With B3LYP-D4/C-PCM, we obtain for the aqueous-phase oxidation of Ge(SiH3)3-SiH3 (a cluster representing SiGe) at the Ge-Si bond by the HO2⁻ ion (3 further explicit waters, etchant at 1 mol/L, multistep oxidation) (remark: this method missed its lab check; a lower path may exist; ωB97M-V's barriers for Ge and SiGe are far above those from measured etch rates) a free energy difference at 25 °C between the two points that fix the ωB97M-V barrier (upper minus lower) of 21.4 kJ/mol.

With B3LYP-D4/C-PCM, we obtain for NH4⁺-assisted cleavage by F⁻ of the Si–N bond in a Si(CH3)3-NHSiH3 cluster representing SiCN in water (3 further explicit waters, etchant at 1 mol/L, its parts already together, associative path) (remark: this method missed its lab check; ωB97M-V's Si-N barriers are far below those from measured etch rates) a free energy difference at 25 °C between the two points that fix the ωB97M-V barrier (upper minus lower) of 81.4 kJ/mol.

With B3LYP-D4/C-PCM, we obtain for the zirconium silicate model compound SiF3-OZr(OH)3 undergoing Si–O cleavage by OH⁻ in aqueous medium (3 further explicit waters, etchant at 1 mol/L, associative path) (remark: this method missed its lab check; the metal has fewer neighbors than in many solids, so may react far more easily than its film; the metal may hold too few waters; forms with a further bridge, which can be much lower, were left out) a free energy difference at 25 °C between the two points that fix the ωB97M-V barrier (upper minus lower) of 41.8 kJ/mol.

Calculations on the rupture of the Si–N linkage of Si(NH2)(OH)2–NH2 (a molecular model of silicon nitride) by H3PO4 and H3O⁺ acting together in water (3 further explicit waters, etchant at 1 mol/L, its parts already together, associative path) with B3LYP-D4/C-PCM (remark: this method missed its lab check; ωB97M-V's Si-N barriers are far below those from measured etch rates) yield a free energy difference at 25 °C between the two points that fix the ωB97M-V barrier (upper minus lower) of 27.2 kJ/mol.